Formula; Symmetry; System; Theory; Orientationally averaged lattice thermal conductivity κ_lat with boundary scattering in 20 nm grains and a modified mass for one element (HSE06-BTE, T = 300 K) [W m-1 K-1]
Zr₇Sr₂O₁₆; R-3; temperature: 300, grain: 20, mass of: Sr, mass: 20.5; Boltzmann equation in the hybrid HSE06, with Sr's mass set to 20.5; 2.56
Ca4CdSe5; R3m; temperature: 300, grain: 20, mass of: Cd, mass: 200.6; Boltzmann equation in the hybrid HSE06, with Cd's mass set to 200.6; 1.56
pyrochlore La2Hf2O7; Fd-3m; temperature: 300, grain: 20, mass of: La, mass: 45.0; Boltzmann equation in the hybrid HSE06, with La's mass set to 45; 1.80
Al₂ZnO₄ spinel; Fd-3m; temperature: 300, grain: 20, mass of: Zn, mass: 27.0; Boltzmann equation in the hybrid HSE06, with Zn's mass set to 27; 9.17
Ti3O3N2; Cmcm; temperature: 300, grain: 20, mass of: Ti, mass: 91.2; Boltzmann equation in the hybrid HSE06, with Ti's mass set to 91.2; 3.71
SrB₄O₇; Pmn2₁; temperature: 300, grain: 20, mass of: Sr, mass: 16.0; Boltzmann equation in the hybrid HSE06, with Sr's mass set to 16; 7.29
BeZnSi₂N₄; I-4; temperature: 300, grain: 20, mass of: Zn, mass: 28.0; Boltzmann equation in the hybrid HSE06, with Zn's mass set to 28; 12.75
pyrochlore Y₂Ge₂O₇; Fd-3m; temperature: 300, grain: 20, mass of: O, mass: 16.5; Boltzmann equation in the hybrid HSE06, with O's mass set to 16.5; 2.79
stishovite (SiO2); P42/mnm; temperature: 300, grain: 20, mass of: Si, mass: 103.3; Boltzmann equation in the hybrid HSE06, with Si's mass set to 103.3; 17.84
Hf₇Sr₂O₁₆; R-3; temperature: 300, grain: 20, mass of: Sr, mass: 40.1; Boltzmann equation in the hybrid HSE06, with Sr's mass set to 40.1; 2.18
AgCd2AlS4; I-42m; temperature: 300, grain: 20, mass of: Cd, mass: 200.6; Boltzmann equation in the hybrid HSE06, with Cd's mass set to 200.6; 0.77
cubic spinel Ga₂ZnO₄; -; temperature: 300, grain: 20, mass of: Ga, mass: 27.0; Boltzmann equation in the hybrid HSE06, with Ga's mass set to 27; 7.14
GaZnCuTe₃; Cm; temperature: 300, grain: 20, mass of: Te, mass: 79.0; Boltzmann equation in the hybrid HSE06, with Te's mass set to 79; 1.93